First-principles data

At the optB88-vdW//rev-vdW-DF2 level, the decomposition of *(CH₃)₂NNH₂ to *N(CH₃)₂ and *NH₂ on CO-modified Ru(0001) (CO coverage 9.8 nm⁻²) (supercell area of 1.02 nm²) (remark: the same calculation in rev-vdW-DF2 missed its lab check on clean surfaces' barriers; the layer rearranges into a higher form than its reference, and a lower one may exist; any barrier to entering the layer is left out) shows an ETS relative to the gas-phase reactant of -0.45 eV. At the optB88-vdW//rev-vdW-DF2 level, the reaction MoCp(CO)2(NO)* → Mo(CO)2(NO)* + (Cp)* on Mo(110) precovered with 9.1 CO per nm² (supercell area of 1.75 nm²) (remark: the same calculation in rev-vdW-DF2 missed its lab check on clean surfaces' barriers; a lower path may have been missed; any barrier to entering the layer is left out; only an estimate, as no saddle converged) shows an ETS relative to the gas-phase reactant of -0.39 eV. According to rev-vdW-DF2, (CH₃)₃CNH₂(a) → CH₃C(CH₂)(CH₃)NH₂(a) + H(a) on the Rh(111) surface with a preadsorbed fluorine density of 9.9 atoms/nm² (supercell area of 1.01 nm²) (remark: this method missed its lab check on clean surfaces' barriers; any barrier to entering the layer is left out) has an ETS relative to the gas-phase reactant of -1.81 eV. According to RPBE//rev-vdW-DF2, the reaction N2H4* → 2 NH2* on Ir(111) precovered with 2.5 Me-amd per nm² (1.61 nm² cell, Me-amd: N,N'-dimethylacetamidinate) (remark: any barrier to entering the layer is left out) has an ETS relative to the gas-phase reactant of 0.28 eV.